Simulation summary

Q: What does r2SCAN ΔSCF on r2SCAN+rVV10 geometries give for a W atom (bonded to O and 4 Cl, and to 4 Mo of the surface) of intact adsorbed WOCl4 on pristine molybdenum (110) substrate (coverage 0.89 per nm²) (remark: not checked against measurements; partly dissociated, with a bond stretched by over 18%; at best metastable, as a reacted form is lower; less sure for a transition metal in a compound)?
A: The work-function-corrected W 4f7/2 binding-energy shift (φ of the adsorbate-free surface added) relative to W coordinated by O and 4 Cl in the free WOCl₄ molecule is -6.49 eV, the initial-state part of the W 4f7/2 shift (relative to W bonded to O and 4 Cl in gaseous WOCl4, after adding the adsorbate-free surface's work function) is -3.15 eV and the final-state (screening) part of the W 4f7/2 shift (relative to W bonded to O and 4 Cl in gaseous WOCl4, after adding the adsorbate-free surface's work function) is -3.34 eV.

Task: estimate the HSE06 ΔSCF on r2SCAN+rVV10 geometries result for a W atom (in F4W; bonded to 4 F, and to 2 O of the surface) of the adsorbed product of the step WF5* → WF4* + F* (earlier: WF6 dissociates at its bond to F) on pristine (10-10)-oriented slab of wurtzite-phase ZnO (coverage 0.75 per nm²) (remark: not checked against measurements; the product may have lower forms; less sure, as electrons probably drifted into a level that the hole pulls down; less sure for a transition metal in a compound).
Answer: XPS chemical shift of W 4f7/2 vs. W bonded to 6 F in WF₆(g) -4.26 eV

Q: What does HSE06 ΔSCF on r2SCAN+rVV10 geometries give for a W atom (in C10H24N3W; bonded to 3 N, and to 2 O of the surface) of the adsorbed product of the step O-H* + W(NtBu)2(NMe2)2 → O-W(NtBu)2(NMe2)* + HNMe2 on hydroxyl-covered monoclinic HfO₂(-111) with OH densities of 2.3 nm⁻² (terminal) and 2.3 nm⁻² (bridging) (coverage 0.76 per nm²) (remark: not checked against measurements; the product may have lower forms; less sure for a transition metal in a compound)?
A: The core-level W 4f7/2 binding-energy shift (relative to W bonded to 4 N in gaseous W(NtBu)2(NMe2)2) is 0.63 eV.

Task: estimate the PBEsol ΔSCF on r2SCAN+rVV10 geometries result for a W atom (in Cl3HSW; bonded to 3 Cl and S, and to O of the surface) of the adsorbed product of the step O-WCl4* + H2S → O-WCl3(SH)* + HCl (earlier: WCl5 binds at O-H and loses Cl as HCl) on α-cristobalite SiO₂(101) slab with single (Q3) silanols at a coverage of 4.9 nm⁻² (coverage 0.61 per nm²) (remark: not checked against measurements; the product may have lower forms; about the mean of a spin-split line; less sure for a transition metal in a compound).
Answer: XPS chemical shift of W 4f7/2 vs. W bonded to 6 F in WF₆(g) -4.49 eV